Q: What does DFT-PBEsol give for CrPt<sub>2</sub>CoO<sub>4</sub> (C2/m, no. 12) (remark: doubtful)?
A: The DOS near E<sub>F</sub> (about ±0.2 eV) is 0.186 states/eV per atom and the spin polarisation in the vicinity of the Fermi level is -5.92 %.

Task: estimate the MS2 result for WSnS<sub>3</sub>Se (P3m1, no. 156).
Answer: DOS near E<sub>F</sub> (about ±0.2 eV) 0.190 states/eV per atom

Q: What does DFT-r2SCAN give for Mg2AuAg (Fm-3m)?
A: The DOS near E<sub>F</sub> (about ±0.2 eV) is 0.255 states/eV per atom and the ⟨v<sub>F</sub>⟩ is 13.31 10⁵ m/s.

Task: estimate the rVV10 result for NbSTe (R3m, no. 160).
Answer: DOS near E<sub>F</sub> (about ±0.2 eV) 1.071 states/eV per atom and ⟨v<sub>F</sub>⟩ 1.883 10⁵ m/s

Task: estimate the rSCAN result for a 2D sheet of Fe<sub>2</sub>AsI.
Answer: DOS near E<sub>F</sub> (about ±0.2 eV) 0.517 states/eV per atom, spin polarisation in the vicinity of the Fermi level -31.59 % and maximum site-projected spin moment 2.729 Bohr magnetons

Task: estimate the DFT-PBE result for Sc<sub>6</sub>InSnC<sub>2</sub> (Fm-3m, no. 225) (-2% axial strain in the [110] direction).
Answer: DOS near E<sub>F</sub> (about ±0.2 eV) 0.353 states/eV per atom, E<sub>strain</sub> 4.824 meV atom⁻¹ and uniaxial stress (tension positive) -4.079 GPa

Task: estimate the DFT-r2SCAN result for Mo6IrAu (Pm-3) (+3% biaxial strain in the (110) plane).
Answer: DOS near E<sub>F</sub> (about ±0.2 eV) 0.974 states/eV per atom

Task: estimate the DFT-PBEsol result for TiW (Cmmm).
Answer: DOS near E<sub>F</sub> (about ±0.2 eV) 1.357 states/eV per atom and ⟨v<sub>F</sub>⟩ 4.163 10⁵ m/s